orthorhombic AlVMoO7 (Pnma, no. 62) / DFT-r2SCAN / formation enthalpy: -2.54 eV atom⁻¹
NaCuHf2Se5 (Cmcm) / DFT-r2SCAN / formation enthalpy: -1.34 eV atom⁻¹